Simulation summary

Formula; Space group; Functional; Electronic permittivity; Ionic permittivity; Refractive index; Birefringence; Reflectance below the gap; Electronic polarisability [Å³ per formula unit]; experiment
ZnF2; Pbcn; DFT (r2SCAN); 2.44; 5.53; 1.56; 0.018; 0.048; 2.63; ZnF2 (rutile, P42/mnm): refractive index = 1.497 (single crystal)
Ca3MoN4; Pmn21, No. 31; DFT (r2SCAN); 4.97; 5.88; 2.23; 0.043; 0.145; 17.8; -